DFT results

Formula  Space group  Method  r2SCAN band gap with spin-orbit coupling [eV]
Bi2TeO6  P21/c  r²SCAN with spin–orbit coupling  3.67
Cs2KAt3  #164  r²SCAN with spin–orbit coupling  2.87
CuBe2GaS4  #121  r²SCAN with spin–orbit coupling  2.47
PaIrS4  #66  r²SCAN with spin–orbit coupling  0.96
Au2ZrTe3  #12  r²SCAN with spin–orbit coupling  0.34
MgGe2Te3  #71  r²SCAN with spin–orbit coupling  0.25
MgSb2H2F14  #62  r²SCAN with spin–orbit coupling  5.80
Ca2IBr3  P-3m1  r²SCAN with spin–orbit coupling  4.39